First-principles data

trigonal MnSbTe (space group P3m1), 2D form, 3 layers thick
functional: rVV10
cleavage energy: 0.78 J/m^2